First-principles data

With DFT-PBEsol, we obtain for the (100) facet of tetragonal Mg$_{4}$Ag$_{3}$ (#139) (5.0 Å thick film) a work function of 3.75 eV. With PET-OMAD-S (machine-learned potential), we obtain for the (110) facet of Heusler ScCu$_{2}$Ga (8.6 Å thick film) a surface energy of 1.43 J/m2. With r²SCAN+D4, we obtain for a neutral Te interstitial in La5Zn2Te (I4/mcm) (32-atom cell) a density of states within about 0.4 eV of the Fermi level of 0.936 states/eV per atom. With AM05, we obtain for the (101) facet of tetragonal PtAu$_{4}$ (#87) (10.3 Å thick film) (remark: doubtful: it includes the strain energy of another functional's geometry) a surface energy of 1.68 J/m2. Calculations on tetragonal TaNb$_{2}$Rh$_{3}$ (#123) with HSE12 yield a density of states within about 0.4 eV of the Fermi level of 0.620 states/eV per atom. With DFT (r2SCAN), we obtain for AcHO2 (P21/m) a mean electron effective mass of 0.40 m_e. Calculations on tetragonal YPdAs$_{2}$ (#129) with MACE-MPA-0 (machine-learned potential) yield a formation energy of -0.92 eV/atom. With DFT-PBEsol, we obtain for monoclinic ordered Mg$_{0.5}$Cd$_{0.5}$Te$_{0.25}$Se$_{0.75}$ (#5) a volume of 28.6 Å³/atom. Calculations on a platinum substitutional on manganese in β-NiMn (1 of 16 replaced) with DFT (r2SCAN) yield a substitution energy of 0.09 eV. Calculations on the (110) surface of Ni8Cu (I4/mmm) (10.4 Å film) with DFT (r2SCAN) yield a work function of 4.89 eV. Calculations on tetragonal MoIr$_{6}$Ga (#123) with hybrid DFT (HSE06) yield an elastic constant C33 of 576.9 GPa, an elastic constant C44 of 259.2 GPa, a highest zone-centre vibration of the computed cell of 210.7 cm⁻¹, a Poisson's ratio (Hill average) of 0.261, a longitudinal speed of sound in a polycrystal of 5.579 km/s and a transverse speed of sound in a polycrystal of 3.175 km/s. Calculations on As substituting for S (4-fold site) in AgBS2 (R3c) (1 in 12) with DFT (LDA) (remark: doubtful: it includes the strain energy of another functional's geometry) yield a substitution energy of 2.26 eV. Calculations on a neutral Pt vacancy (next to 5 S and 1 Te) in a sheet of Pt3TeS5 (27-atom cell, from the pure elements) with DFT-PBEsol yield a formation energy of 2.20 eV. With DFT (LDA), we obtain for the (11$\bar{2}$0) facet of hexagonal Y$_{4}$SnC$_{2}$Bi (#187) (9.0 Å thick film) a work function of 3.08 eV. Calculations on tetragonal ordered ZrIn$_{0.5}$Al$_{0.5}$ (#119) with hybrid DFT (HSE06) yield a calculated band gap of 0.00 eV. With DFT (r2SCAN), we obtain for the (10$\bar{1}$0) facet of trigonal Ag$_{2}$Cr$_{2}$TiSe$_{6}$ (#162) (10.8 Å thick film) an ionization energy of 5.30 eV. With BEEF-vdW, we obtain for a slab cut parallel to the (010) plane of MoRuNi (thickness ≈ 8 Å, indices referred to the ordered cell, Ir substituted for the outermost Ni) a density of states within about 0.2 eV of the Fermi level of 1.106 states/eV per atom. With DFT-PBEsol, we obtain for a neutral Zr vacancy (4-fold site) in Zr4CuN2 (P21/m) (28-atom cell) a density of states within about 0.4 eV of the Fermi level of 0.565 states/eV per atom. With rev-vdW-DF2, we obtain for monoclinic PdPtSi$_{2}$S$_{6}$ (#8) (remark: doubtful: the cell and its end members may not have kept one structure) an energy of mixing from PdSiS3 and PtSiS3 in the C2/m structure of -0.735 meV/atom. With rev-vdW-DF2, we obtain for orthorhombic Pd$_{4}$Ge (#65) a density of states within about 0.2 eV of the Fermi level of 0.459 states/eV per atom. Calculations on FeRhCo2 (I-4m2) with SOGGA yield a density of states within about 0.4 eV of the Fermi level of 1.385 states/eV per atom, a spin polarisation near the Fermi level of -25.98 % and a largest spin moment on one atom of 2.707 μB. With r²SCAN+rVV10, we obtain for the (100) facet of orthorhombic ordered AlAs$_{0.2}$Sb$_{0.8}$ (#44) (6.4 Å thick film) an ionization energy of 5.28 eV. With DFT (r2SCAN), we obtain for the (001) surface of MnB (Cmcm) (13.2 Å film) a mean distance to the nearest neighbour of 1.968 Å, a distance between the film's outermost nuclei of 11.82 Å and a shortest distance between two atoms of 1.758 Å. With DFT-PBEsol, we obtain for the (10$\bar{1}$1) facet of trigonal La$_{2}$Pd$_{6}$In (#164) (11.6 Å thick film) a density of states within about 0.2 eV of the Fermi level of 0.305 states/eV per atom.